Simulation summary

HSE gives P at the O position (3-fold site) in M-type TaLuO4 [C2/c, monoclinic] (1/16 substitution) a substitution energy E_sub of 7.8 eV. GGA-PBEsol predicts that Zr substituting for U in USi3 [Pm-3m] (1 in 8) has a substitution energy E_sub of 0.5 eV. GGA-PBEsol gives Ba at the Rb position in CuRbCs4O2Se [P4/mmm, tetragonal] (1/4 substitution) a substitution energy E_sub of -0.6 eV. HSE predicts that Sb substituting for Sn in Zr5Sn3 [P63/mcm] (1 in 12) (remark: doubtful: it includes the strain energy of another functional's geometry) has a substitution energy E_sub of -0.5 eV. r²SCAN predicts that Ta at the Sc position in ScCu5 intermetallic [F-43m, cubic] (1/4 substitution) has a substitution energy E_sub of 1.5 eV. GGA-PBEsol predicts that B substituting for C in Ti4AuZnC2 [P-6m2] (1 in 8) has a substitution energy E_sub of 1.4 eV. SCAN+rVV10 gives Cl substituting for Br (next to 1 Pd) in Cs2PdHgBr6 [I4/mmm] (1 in 24) (remark: doubtful: it includes the strain energy of another functional's geometry) a substitution energy E_sub of -0.2 eV. rev-vdW-DF2 predicts that As at the Ge position (site 1 of 3) in Si8C5Ge3 [Cm, monoclinic] (1/6 substitution) (remark: doubtful: it includes the strain energy of another functional's geometry) has a substitution energy E_sub of 0.1 eV. PET-OMat-S (machine-learned potential) gives Zr at the Sc position in BaScAu intermetallic [P4/nmm, tetragonal] (1/8 substitution) a substitution energy E_sub of 0.5 eV. r²SCAN predicts that Ca at the Au position (next to 10 Au and 2 Sn) in zeta′-SnAu5 (1/20 substitution) (remark: doubtful: it includes the strain energy of another functional's geometry) has a substitution energy E_sub of -1.9 eV. PET-MAD-S 1.6 (machine-learned potential) predicts that Sc at the La position in SrLaY2Co intermetallic [P2/m, monoclinic] (1/6 substitution) has a substitution energy E_sub of 0.3 eV. PET-MAD-S 1.6 (machine-learned potential) gives Nb at the Zr position in zirconium gold arsenide Zr4AuAs [P4/mcc, tetragonal] (1/16 substitution) a substitution energy E_sub of 0.8 eV. GGA-PBEsol predicts that La at the Ba position in BaZn5 intermetallic [Cmcm, orthorhombic] (1/4 substitution) has a substitution energy E_sub of -0.3 eV. r²SCAN gives Mn substituting for Nb (site 1 of 3) in Nb5Mo [P4/mmm] (1 in 20) a substitution energy E_sub of 0.4 eV. r2SCAN+rVV10 gives Zn substituting for Cu in Cu2GeS2Se [Imm2] (1 in 10) a substitution energy E_sub of -0.2 eV. MACE-MPA-0 (machine-learned potential) gives P substituting for S (site 3 of 5) in a sheet of Hf2Zr2S5Te3 (1 in 15) a substitution energy E_sub of 1.8 eV.